A neutral Zr interstitial in ZrPtSe3Te (space group P3m1) (24-atom cell, from the pure elements) was studied in PBE+D3(BJ), where its formation energy E_f equals -1.36 eV. A neutral S vacancy (site 10 of 12) in Ca4Hf3ZrS12 (space group Pm) (40-atom cell, from the pure elements) was studied in GGA-PBEsol, where its formation energy E_f equals 3.18 eV. Within rVV10, a neutral Mo vacancy in 3R-MoTe2 (space group R3m) (36-atom cell, Mo-rich) is found to have a formation energy E_f of 3.07 eV. The neutral Li self-interstitial in lithium iridium rhenium oxide (Li2IrReO6) (space group R3, #146) (40-atom simulation cell, with respect to the elemental phases) was studied in GGA-PBEsol, where its formation energy E_f equals -1.72 eV. Within SevenNet-l3i5 (machine-learned potential), a neutral Al-site vacancy (site 3 of 3) in indium aluminum phosphide (InAl2P3) (space group Pmm2, #25) (24-atom simulation cell, with respect to the elemental phases) is found to have a formation energy E_f of 4.14 eV. Within GGA-PBE, neutral antisite Ru on the La sublattice in lanthanum ruthenium carbide (LaRu3C2) (space group P6/mmm, #191) (36-atom simulation cell, with respect to the elemental phases) is found to have a formation energy E_f of 2.64 eV. Neutral antisite Tl on the Ni sublattice in nickel thallium sulfide (Ni2TlS2) (space group I4/mmm, #139) (25-atom simulation cell, with respect to the elemental phases) was studied in LDA (remark: doubtful: it includes the strain energy of another functional's geometry), where its formation energy E_f equals 1.76 eV. Neutral Cu in an interstitial position in TaMoS2Se2 (space group P-6m2, #187) (24-atom simulation cell, with respect to the elemental phases) was studied in PET-MAD-S 1.6 (machine-learned potential) (remark: doubtful: it includes the strain energy of another functional's geometry), where its formation energy E_f equals 0.37 eV.